- YNi/zinc selenide (001) contact: r2SCAN with HSE06 band edges (remark: this method failed its lab check) n-type SBH 0.63 eV, p-type SBH 1.66 eV